Computed values

formula	symmetry	case	functional	remark	result
copper interstitial near the heterointerface of an amorphous Al2O3 film on amorphous InGa3Zn2O8	-	1.0 Å into the amorphous InGa3Zn2O8 from interface 2, bonded to 4 O at charge +3, bonded to 2 O at charge +1, Fermi level at the VBM of amorphous InGa3Zn2O8, against fcc Cu	HSE06	one site in one model; includes a wider rearrangement of the stack; the defect moves or rebonds away from this site; not converged with the cell's size; a hybrid's energy for a metal is a doubtful reference; not checked against measurements	formation energy of the +3 charge state -4.73 eV; formation energy of the +2 charge state -4.33 eV
β-Si3N4(0001) surface terminated with 6.0 NH2 and 6.0 NH per nm²	-	band of the Si-N stretch of NH2 bonded to Si (3 modes per cell) at the reacting site before the step N-H* + Si(nPr)Cl3 → N-Si(nPr)Cl2* + HCl, 1.5 nm² cell	r²SCAN+rVV10	such values missed their lab check in r2SCAN+rVV10	ω_harm (intensity-weighted mean) 832 cm-1; ω_harm (D in place of H) 789 cm-1
pristine (0001) facet of α-phase Al2O3	-	surface Al atom (bonded to 3 O, and to Cl of the adsorbate; 0.5 Å above the adsorbate-free surface's top heavy atom) beside reacted WOCl4 (split into Cl2OW (on Al and O) and 2 × Cl (on Al)), coverage 0.73 per nm²	r²SCAN ΔSCF on r²SCAN+rVV10 geometries	its lab check passed, but had no case like this; its calibration, in a metal, may not carry over; other products may be lower	BE(Al 2p3/2) relative to E_vac of the surface prior to adsorption (single-line experimental calibration) 78.03 eV
Ru	#194	ordered Ca-for-Ru substitution (1 per 16 Ru sites), neutral Ru15Ca cell of symmetry P-6m2, in tension along [0001], other stresses relaxed	RPBE	not checked against measurements; earlier instabilities weren't tested; the pure host has one before its peak	ideal tensile strength (ITS, first local maximum in true stress) 25.1 GPa; engineering strain corresponding to the ideal tensile strength 15 %; solute-induced relative change in the host's ideal strength in tension -37.1 %
HCOOH* → HCOO* + H* on ethylbenzene-precovered Mo(321) (1.2 molecules/nm²)	-	1.67 nm² cell, PhEt: ethylbenzene	RPBE//rev-vdW-DF2	any barrier to entering the layer is left out	E_TS relative to the gas-phase reactant -0.34 eV
Nb4N3	#139	solute Ti atoms, rich limits set by the pure elements or spontaneous vacancies, ignoring other compounds	optB86b-vdW on r²SCAN geometries	the same calculation in r2SCAN missed its lab check	Q (V_Nb mechanism, equilibrium, Nb-rich, from the most stable site) 5.58 eV; activation energy for Nb-vacancy-mediated diffusion at equilibrium under N-rich conditions, referenced to the most stable site 3.57 eV
Co	#194	step along the [1-210] direction, of the type produced by an offcut toward (10-10), on the (10-11)-oriented surface, unreconstructed, terrace ending in a close pair of planes, one layer high, from the vicinal (20-21) surface with terraces 8.0 Å wide, second lowest-energy edge termination in PBEsol, whose least coordinated atom is Co with 6 neighbours	RPBE on rescaled PBEsol geometries	such dipoles came out smaller than the few measured ones	step-induced dipole moment μ per edge repeat (μ > 0 lowers the work function) 0.196 D
Ga3AlP4	P-43m	Pb on Al's site, an ordered alloy	HSE06	-	nearest-neighbour Pb–P distance, charge state +1 2.55 Å; Pb dopant offset from the lattice site at q = +1 0.00 Å; nearest-neighbour Pb–P distance, charge state -1 2.69 Å; Pb dopant offset from the lattice site at q = -1 0.32 Å
zincblende SiGe	-	C-H pair (C_{Si}–H_{i}), an ordered alloy, net spin 0 μB at charge +1 and 1 μB at charge 0	HISS	the same atoms are lower as another defect; such values missed their lab check	lattice relaxation energy in charge state +1, starting from the relaxed structure of charge state 0 0.14 eV; Huang–Rhys factor in charge state +1, starting from the geometry of charge state 0 6.8; effective vibrational quantum ħΩ at charge +1 along the generalized coordinate Q between charge states +1 and 0 21 meV; lattice relaxation energy in charge state 0, starting from the relaxed structure of charge state +1 0.11 eV; Huang–Rhys factor in charge state 0, starting from the geometry of charge state +1 5.8; effective vibrational quantum ħΩ at charge 0 along the generalized coordinate Q between charge states +1 and 0 19 meV
substitutional Zr on the Al sublattice at the Σ5 (310)/[001] STGB in θ-CuAl2	-	one solute atom per 0.91 nm²	r2SCAN	not checked against measurements	ΔW_sep per solute atom (Rice-Wang), as-cleaved solute site, negative for embrittlement 0.74 eV; ΔW_sep (solute at its as-cleaved surface site) 0.13 J/m²; energy to transfer the solute from a substitutional site in bulk CuAl2 to the free-surface site where cleavage leaves it 0.11 eV
amorphous InGaZnO4 with 6.9 OH per nm²	-	surface O atom (bonded to H and Ga, and to Hf of the adsorbate; 0.9 Å below the adsorbate-free surface's top heavy atom) beside intact adsorbed Hf(NEtMe)4, coverage 0.43 per nm²	HSE06 ΔSCF on r²SCAN+rVV10 geometries	its lab check passed, but had no case like this; one small patch, and a learned potential made the glass; the surface is metastable, as it has a lower form; at best metastable, as a reacted form is lower	BE(O 1s) relative to E_vac of the surface prior to adsorption (single-line experimental calibration) 536.25 eV; O 1s chemical shift referenced to the substrate's own O 1s line 1.71 eV
clean Ta(110) single-crystal surface	-	ordered monolayer of the alcohol C12H26O (R-OH → RO* + ½ H2, R = dodecyl)	r²SCAN+rVV10 on rev-vdW-DF2 geometries	this kind of calculation missed its lab check	most stable coverage by energy per molecule (among 3.72, 4.35 and 5.21) 3.72 molecules/nm²
the aqueous cleavage of the Ga-N bond of GaF2(H2O)-NHGa(OH)2(H2O) (a cluster model of GaN) by water	-	3 further explicit waters, in pure water, hydrolysis	LC-ωPBE-D3(BJ)/SMD//B3LYP-D4	this method missed its lab check; includes the metal's uptake of water; the metal may hold too few waters; forms with a further bridge, which can be much lower, were left out	ΔG_RC relative to isolated reactants (T = 25 °C) -3.8 kJ mol⁻¹; ΔG‡ (Ga–N cleavage, 25 °C, vs. separated reactants) 53.4 kJ mol⁻¹; Gibbs free energy change from the separated reactants to the product complex at 25 °C -18.3 kJ mol⁻¹
the gas-phase dissociative ionization e⁻ + B(NMe2)2 → B(NMe2) + NMe2⁺ (rearranged) + 2 e⁻	-	-	B2GP-PLYP-D3(BJ)//ωB97X-D3(BJ)	not checked against measurements	0 K thermochemical limit for the reaction 9.07 eV
tetragonal (P42/nmc) phase of ZrO2 doped with Ga on 12.5% of cation sites, with 3.12% of the O sites vacant for charge compensation	-	clamped to the polar phase's (111) plane at 0% biaxial strain, in its own lowest orientation, one quasi-random Zr28Ga4O62 cell	r²SCAN+rVV10	the tetragonal cell is distorted, and is tetragonal only on average	V/N_cation 33.52 Å³; σ_∥ (mean in-plane stress, tensile positive) 1.8 GPa
fluorinated (110) face of rutile-phase SnO2 carrying 9.3 fluorine atoms per square nanometer	-	reaction Sn(N2H4)2* + 4 F* → Sn vacancy + SnF4(N2H4)2(g) at a top Sn atom (originally bonded to 5 O and 1 F), 1.29 nm² cell	HSE06-D3(BJ)//r²SCAN+rVV10	not checked against measurements; a state may be metastable; sensitive to the slab's thickness	desorption energy (E_des) of the etch product 3.75 eV
C	#227	Ir on a lattice site (Ir_{C}), charge -1, no free-carrier scattering, 1e20 defects/cm³, 300 K, relaxation-time approximation	HSE06 (partly with r²SCAN force constants) + T-matrix and Boltzmann transport	the same calculation in r2SCAN missed its lab check on dopants that give free carriers; from a small supercell, whose images affect the defect strongly; the force constants are rough	frequency at which the cumulative κ_L reaches 50% of its total 14 THz; MFP at the 50% point of the phonon thermal conductivity accumulation function 95 nm
F interstitial in amorphous Ga-Zn-O (Ga:Zn = 1:5)	-	-	r2SCAN	a learned potential made the glass; not checked against measurements; a lower hop is often missed; one hop doesn't show how mobile it is	σ_site of the lowest single-jump barrier for F migration, charge -1 0.29 eV
bare tetragonal SrTiO3(001), TiO2-ended	-	ordered monolayer of the phosphonic acid C12H27O3P (R-PO(OH)2 → RPO3H* + H*, R = dodecyl, H* on a surface anion), 3.3 molecules per nm², 1 per cell	optB88-vdW on rev-vdW-DF2 geometries	this kind of calculation missed its lab check; such changes were mostly too negative	work function shift relative to the uncoated surface, from the vacuum potential step in the absence of band bending -0.89 eV
uncovered (111) face of copper	-	Si atom (in SiH; bonded to H, and to 4 Cu of the surface) of the adsorbed product of the step SiH2* → SiH* + H* (earlier: SiH4 dissociates at its bond to H, then the fragment gives H to the face), coverage 1.14 per nm²	r²SCAN on r²SCAN+rVV10 geometries	the product may have lower forms	Bader charge on Si in the ground state 0.92 e; Bader charge of Si with the core hole (hole charge included) -0.03 e; Bader electron gain ΔN of the adsorbate in response to core ionization (overestimates the transferred charge) 1.60
clean Rh(111) single-crystal surface	-	ordered monolayer of the phosphonic acid C6H6F9O3P (R-PO(OH)2 → RPO3H* + ½ H2, R = 1H,1H,2H,2H-perfluorohexyl), 2.68 molecules per nm², 1 per cell	rev-vdW-DF2	this kind of calculation missed its lab check; such changes were mostly too negative	ΔΦ -0.09 eV
hexagonal BN	-	C at the N position (C_{N}), net spin 0 μB at charge +1 and 1 μB at charge 0	DD-r²SCAN	-	(+1/0) CTL above the VBM 0.40 eV; (+1/0) CTL below the CBM 6.33 eV
amorphous oxide of In and Ga in the atomic ratio 1:2	-	O atom (of a hydroxyl; neighbours Ga at 1.90 Å (which has 4 O), Ga at 1.94 Å (4 O); H at 0.979 Å; 0.98 Å from the defect) at interstitial H (charge +1; as a hydroxyl; nearest metals Ga at 2.4 Å, Ga at 2.4 Å, Ga at 3.0 Å, Ga at 3.1 Å and In at 3.4 Å)	r²SCAN ΔSCF	a learned potential made the glass; without the cell's charged background, about 0.2 eV higher per unit of positive charge	ΔE_B(O 1s) with respect to the pristine-film O average 2.40 eV
an extra O atom in amorphous TiB2	-	in one cell, at the highest saddle of the easiest endless path, with nearby atoms B 1.36, Ti 1.90, Ti 2.04, Ti 2.40 Å away	r2SCAN	a learned potential made the glass	lowest of three O normal-mode frequencies (imaginary), host fixed 169 cm-1; frozen-host O vibrational frequency ν_2 (second of three in ascending order) 469 cm-1; O vib. freq. (highest of 3, fixed host) 897 cm-1